wurtzite Al$_{0.67}$Sc$_{0.33}$N(0001) film sandwiched between Ti-terminated TiN(111) electrodes under short-circuit conditions, 8 cation planes thick, ordered alloy with zigzag chains of the rarer cation, rock-salt TiN strained to fit the film, abrupt single-domain model, polarized from bottom to top, with one N vacancy in the layer of cation plane 2 from the bottom, one per 55 Å², neutral cell | r2SCAN+rVV10 (remark: not checked against measurements; the electrode is strained by up to 5.6%) | vacancy formation energy (relative to N2 at 0 K, uncorrected) 5.03 eV | number of electrons that the defect gives the bottom electrode's own atoms (Bader) 0.24 | number of electrons that the defect gives the top electrode's own atoms (Bader) 0.00
polar Pca2_1 ZrO$_2$(111) slab between the (0001) faces of two ruthenium electrodes shorted together, 6 cation planes thick, hcp Ru strained to fit the film, abrupt single-domain model, polarization counted from cubic fluorite, polarized from bottom to top, with one O vacancy just under cation plane 2 from the bottom (by its place in the cubic fluorite), on a site that is threefold in the bulk, one per 46 Å², neutral cell | PBEsol with a finer k-mesh on r2SCAN+rVV10 geometries (remark: not checked against measurements; includes a local reversal of the film's polarization; the defect may be spread over several sites; includes a slide or shear of the stack) | vacancy formation energy (relative to O2 at 0 K, uncorrected) 4.56 eV
Mo(110)/wz-Al$_{0.67}$Sc$_{0.33}$N(0001)/Mo(110) heterostructure under short-circuit conditions, 8 cation planes thick, ordered alloy with zigzag chains of the rarer cation, bcc Mo strained to fit the film, abrupt single-domain model, polarized from bottom to top, with one N vacancy in the layer of cation plane 6 from the bottom, one per 83 Å², neutral cell | RPBE on r2SCAN+rVV10 geometries (remark: not checked against measurements) | vacancy formation energy (relative to N2 at 0 K, uncorrected) 3.62 eV
Pca2_1 Hf$_{0.5}$Zr$_{0.5}$O$_2$(111) ferroelectric capacitor with Ir(111) electrodes under short-circuit boundary conditions, 6 cation planes thick, ordered alloy, fcc Ir strained to fit the film, abrupt single-domain model, polarization counted from cubic fluorite, polarized from bottom to top, with one O vacancy just under cation plane 2 from the bottom (by its place in the cubic fluorite), on a site that is fourfold in the bulk, one per 45 Å², neutral cell | RPBE on r2SCAN+rVV10 geometries (remark: not checked against measurements; includes a local reversal of the film's polarization) | vacancy formation energy (relative to O2 at 0 K, uncorrected) 3.65 eV
a shorted capacitor of wurtzite Al0.67Sc0.33N (0001) between Si-ended CoSi2(111) electrodes, 8 cation planes thick, ordered alloy with zigzag chains of the rarer cation, fluorite-type CoSi2 strained to fit the film, abrupt single-domain model, polarized from bottom to top, with one N vacancy in the outermost layer at the bottom interface, one per 83 Å², neutral cell | RPBE on r2SCAN+rVV10 geometries (remark: not checked against measurements; an electrode reconstructed) | vacancy formation energy (relative to N2 at 0 K, uncorrected) 1.81 eV
polar Pca2_1 HfO$_2$(111) slab between the (0001) faces of two ruthenium electrodes shorted together, 6 cation planes thick, hcp Ru strained to fit the film, abrupt single-domain model, polarization counted from cubic fluorite, polarized from bottom to top, with one O vacancy just under cation plane 3 from the bottom (by its place in the cubic fluorite), on a site that is threefold in the bulk, one per 45 Å², neutral cell | PBEsol with a finer k-mesh on r2SCAN+rVV10 geometries (remark: not checked against measurements) | vacancy formation energy (relative to O2 at 0 K, uncorrected) 6.28 eV
Al(111)/wz-Al$_{0.67}$Sc$_{0.33}$N(0001)/Al(111) heterostructure under short-circuit conditions, 8 cation planes thick, ordered alloy with zigzag chains of the rarer cation, fcc Al strained to fit the film, abrupt single-domain model, polarized from bottom to top, with one N vacancy in the layer of cation plane 7 from the bottom, one per 55 Å², neutral cell | RPBE on r2SCAN+rVV10 geometries (remark: not checked against measurements; an electrode reconstructed) | vacancy formation energy (relative to N2 at 0 K, uncorrected) 3.67 eV
Pca2_1 Hf$_{0.5}$Zr$_{0.5}$O$_2$(111) ferroelectric capacitor with Pt(111) electrodes under short-circuit boundary conditions, 6 cation planes thick, ordered alloy, fcc Pt strained to fit the film, abrupt single-domain model, polarization counted from cubic fluorite, polarized from bottom to top, with one O vacancy just under cation plane 3 from the bottom (by its place in the cubic fluorite), on a site that is fourfold in the bulk, one per 45 Å², neutral cell | RPBE on r2SCAN+rVV10 geometries (remark: not checked against measurements; an electrode reconstructed; includes a local reversal of the film's polarization; includes a change in the film far from the defect; includes a slide or shear of the stack; includes the electrode's rearranging) | vacancy formation energy (relative to O2 at 0 K, uncorrected) 3.39 eV
Al(111)/wz-AlN(0001)/Al(111) heterostructure under short-circuit conditions, 8 cation planes thick, fcc Al strained to fit the film, abrupt single-domain model, polarized from bottom to top, with one N vacancy in the outermost layer at the bottom interface, one per 58 Å², neutral cell | LDA on r2SCAN+rVV10 geometries (remark: not checked against measurements; an electrode reconstructed) | vacancy formation energy (relative to N2 at 0 K, uncorrected) 4.12 eV
wurtzite AlN(0001) thin film sandwiched between CoAl(110) electrodes under short-circuit conditions, 8 cation planes thick, CsCl-type CoAl strained to fit the film, abrupt single-domain model, polarized from bottom to top, with one N vacancy in the outermost layer at the bottom interface, one per 42 Å², neutral cell | PBEsol with a finer k-mesh on r2SCAN+rVV10 geometries (remark: not checked against measurements) | vacancy formation energy (relative to N2 at 0 K, uncorrected) 2.71 eV